Calculated properties

[r²SCAN+rVV10] a-Si0.393B0.607:H (39 at.% H, ρ = 2.020 g/cm³) (remark: a learned potential made the glass): Young's modulus (Y) = 107 GPa, CN_avg = 5.26, average nearest-neighbor bond length = 1.938 angstrom, formation energy E_f = 0.115 eV/atom, pressure = 6.9 GPa
[r²SCAN+rVV10] amorphous Si67C19N14 at 2.342 g/cm³ (remark: a learned potential made the glass): Young's modulus (Y) = 137 GPa, average nearest-neighbor bond length = 2.075 angstrom, formation energy E_f = 0.0371 eV/atom, pressure = -5.9 GPa
[r²SCAN+rVV10] amorphous Si40C36H24 at 2.502 g/cm³ (remark: a learned potential made the glass): Young's modulus (Y) = 208 GPa, average nearest-neighbor bond length = 1.914 angstrom, formation energy E_f = 0.0656 eV/atom, pressure = -2.5 GPa
[r²SCAN+rVV10] a-Si-H-O (17 at.% H and 9 at.% O, balance Si, ρ = 2.351 g/cm³) (remark: a learned potential made the glass): Young's modulus (Y) = 100 GPa, CN_avg = 3.79, average nearest-neighbor bond length = 2.243 angstrom, formation energy E_f = -0.152 eV/atom, pressure = 4.5 GPa
[r²SCAN+rVV10] amorphous Si72H23N5 at 2.195 g/cm³ (remark: a learned potential made the glass): Young's modulus (Y) = 89.8 GPa, CN_avg = 3.94, average nearest-neighbor bond length = 2.279 angstrom, formation energy E_f = 0.133 eV/atom, pressure = 2.6 GPa
[r²SCAN+rVV10] a-SiN0.887 (ρ = 2.685 g/cm³) (remark: a learned potential made the glass): Young's modulus (Y) = 195 GPa, average nearest-neighbor bond length = 1.879 angstrom, formation energy E_f = -0.765 eV/atom, pressure = -3.4 GPa
[r²SCAN+rVV10] a-SiB3.722C0.833 (ρ = 2.054 g/cm³) (remark: a learned potential made the glass): Young's modulus (Y) = 179 GPa, average nearest-neighbor bond length = 1.848 angstrom, formation energy E_f = 0.366 eV/atom, pressure = -6.5 GPa
[r²SCAN+rVV10] a-Si:H (40 at.% H, ρ = 2.001 g/cm³) (remark: a learned potential made the glass): Young's modulus (Y) = 69.7 GPa, CN_avg = 3.98, average nearest-neighbor bond length = 2.333 angstrom, formation energy E_f = 0.196 eV/atom, pressure = 3.0 GPa
[r²SCAN+rVV10] a-SiC0.069N0.08 (ρ = 2.336 g/cm³) (remark: a learned potential made the glass): Young's modulus (Y) = 125 GPa, average nearest-neighbor bond length = 2.260 angstrom, formation energy E_f = 0.170 eV/atom, pressure = -2.4 GPa
[r²SCAN+rVV10] amorphous Si95C5 at 2.349 g/cm³ (remark: a learned potential made the glass): Young's modulus (Y) = 124 GPa, average nearest-neighbor bond length = 2.314 angstrom, formation energy E_f = 0.277 eV/atom, pressure = 0.22 GPa
[r²SCAN+rVV10] amorphous Si66B34 at 2.258 g/cm³ (remark: a learned potential made the glass): Young's modulus (Y) = 131 GPa, CN_avg = 4.45, average nearest-neighbor bond length = 2.144 angstrom, formation energy E_f = 0.318 eV/atom, pressure = -3.6 GPa
[r²SCAN+rVV10] amorphous Si77H23 at 2.113 g/cm³ (remark: a learned potential made the glass): Young's modulus (Y) = 84.6 GPa, average nearest-neighbor bond length = 2.344 angstrom, formation energy E_f = 0.223 eV/atom, pressure = 1.4 GPa
[r²SCAN+rVV10] a-Si:H (39 at.% H, ρ = 2.115 g/cm³) (remark: a learned potential made the glass): Young's modulus (Y) = 76.9 GPa, CN_avg = 4.01, average nearest-neighbor bond length = 2.323 angstrom, formation energy E_f = 0.214 eV/atom, pressure = 5.1 GPa
[r²SCAN+rVV10] a-SiC0.328N0.311 (ρ = 2.588 g/cm³) (remark: a learned potential made the glass): Young's modulus (Y) = 186 GPa, average nearest-neighbor bond length = 2.006 angstrom, formation energy E_f = -0.155 eV/atom, pressure = -6.4 GPa
[r²SCAN+rVV10] a-SiB0.113N0.5 (ρ = 2.589 g/cm³) (remark: a learned potential made the glass): Young's modulus (Y) = 164 GPa, CN_avg = 3.65, average nearest-neighbor bond length = 2.017 angstrom, formation energy E_f = -0.384 eV/atom, pressure = -0.43 GPa
[r²SCAN+rVV10] a-SiB4C4.2N0.8 (ρ = 2.921 g/cm³) (remark: a learned potential made the glass): Young's modulus (Y) = 384 GPa, average nearest-neighbor bond length = 1.660 angstrom, formation energy E_f = 0.170 eV/atom, pressure = 11 GPa